Computed values

formula, symmetry, functional, remark, excess enthalpy over a mechanical mixture of I4̄ LiCuGa₂Se₄ and I4̄ LiCuGa₂S₄ [meV per atom]
LiCuGa2Se2S2, C2, rMS-RPBEl, doubtful: it includes the strain energy of another functional's geometry, 6.683